First-principles data

Crystal	Space group	System	Functional	Result
Eu2Os3B5	C2	-	r2SCAN	density 10.81 g/cm³; energy above competing phases -63 meV/atom; cohesive energy 6.44 eV/atom; states at Fermi level 0.57 per eV per atom
rhombohedral AuScGeTe3	R3m	-	r²SCAN+rVV10	density 6.97 g/cm³; energy above competing phases 117 meV/atom; cohesive energy 3.79 eV/atom
monoclinic Tl2PbHfSe4	C2/c	ion: Tl, by: vacancy, directions: 1	a learned potential (on structures that it relaxed and DFT didn't)	migration barrier for Tl by vacancies along the easiest path, by a learned potential 0.72 eV
rhombohedral CaZr(BO3)2	R-3c	-	r²SCAN+rVV10	volume 11.3 Å³/atom